DFT results

DFT (r2SCAN) run on double perovskite Sr₂InReO₆ finished: magnetic moment per atom = 0.20 μB/atom
DFT (r2SCAN) run on BaCu(SeO₃)₂ [C2/c, #15] finished: magnetic moment per atom = 0.00 μB/atom
DFT (r2SCAN) run on MnV₂Se₂S₂ [C2/m, #12] finished: magnetic moment per atom = 0.14 μB/atom
r2SCAN+U run on SrZnNiF6 [P-31c] finished: magnetic moment per atom = 0.22 μB/atom
DFT (r2SCAN) run on Sr₃YbRhO₆ [R-3c, #167] finished: magnetic moment per atom = 0.00 μB/atom
DFT (r2SCAN) run on Zn₃MnS₄ [P3m1, #156] finished: magnetic moment per atom = 0.00 μB/atom
r2SCAN+U run on Ba7Fe(BO3)6 [R-3] finished: magnetic moment per atom = 0.12 μB/atom
DFT (r2SCAN) run on Ag₆ZrF₁₂ [R-3, #148] finished: magnetic moment per atom = 0.11 μB/atom
r2SCAN+U run on SrV₆O₁₁ [Cmcm, #63] finished: magnetic moment per atom = 0.33 μB/atom
r2SCAN+rVV10 run on Mn2TiTe6 [C2/m] finished: magnetic moment per atom = 0.70 μB/atom
DFT (r2SCAN) run on CuMgP₂O₇ [P-1, #2] finished: magnetic moment per atom = 0.00 μB/atom
r2SCAN+U run on SrFe₃(P₂O₇)₂ [P2₁/c, #14] finished: magnetic moment per atom = 0.00 μB/atom